Computed values

- the reactant complex of the gas-phase abstraction ReF6 + SiH3 → ReF5 + SiH3F, triplet: ωB97M-V//ωB97X-D3(BJ) (remark: not checked against measurements; strong spin-orbit coupling is left out) relative enthalpy at 298 K (vs. separated reactants) 0.6 kJ mol⁻¹
- post-reactive complex for In(CH3)3 + AlI3 → In(CH3)2I + Al(CH3)I2 (ligand exchange, gas phase), calculated as a singlet: ωB97M-V//ωB97X-D3(BJ) (remark: not checked against measurements) relative enthalpy at 298 K (vs. separated reactants) -165.5 kJ mol⁻¹
- the reactant complex of the gas-phase oxidative addition RhCp + NH3 → RhH(NH2)Cp, triplet: PBE0-D3(BJ)//ωB97X-D3(BJ) (remark: not checked against measurements) relative enthalpy at 298 K (vs. separated reactants) -105.4 kJ mol⁻¹
- complex formed between AlH(CH3)2 and NH2 prior to the gas-phase abstraction yielding Al(CH3)2 and NH3, in the doublet electronic state: PBE0-D3(BJ)//ωB97X-D3(BJ) (remark: not checked against measurements) relative enthalpy at 298 K (vs. separated reactants) -139.1 kJ mol⁻¹
- the reactant complex of the gas-phase reaction Ru(tmm)(CO)2 + Si(OH)(NH2)3 → RuH(OSi(NH2)3)(tmm)(CO)2, singlet; second reactant: a molecular model of a silanol on nitride; surface modeled: silicon nitride; tmm: trimethylenemethane: ωB97M-V//ωB97X-D3(BJ) (remark: not checked against measurements) relative enthalpy at 298 K (vs. separated reactants) -129.3 kJ mol⁻¹
- the product complex of the gas-phase abstraction IrF6 + CH3 → IrF5 + CH3F, triplet: PBE0-D3(BJ)//ωB97X-D3(BJ) (remark: not checked against measurements; strong spin-orbit coupling is left out) relative enthalpy at 298 K (vs. separated reactants) -232.0 kJ mol⁻¹
- post-reactive complex for Ga(C2H5)3 + SiH2Cl2 → Ga(C2H5)2Cl + SiH2ClCH2CH3 (ligand exchange, gas phase), calculated as a singlet: ωB97M-V//ωB97X-D3(BJ) (remark: not checked against measurements) relative enthalpy at 298 K (vs. separated reactants) -111.1 kJ mol⁻¹
- gas-phase Mo(CO)5···Si(NH2)(OSiH3)3 prereaction complex leading to MoH(NHSi(OSiH3)3)(CO)5, singlet; second reactant: a molecular model of an amino group on oxide; surface modeled: silicon oxynitride: PBE0-D3(BJ)//ωB97X-D3(BJ) (remark: not checked against measurements) relative enthalpy at 298 K (vs. separated reactants) -122.1 kJ mol⁻¹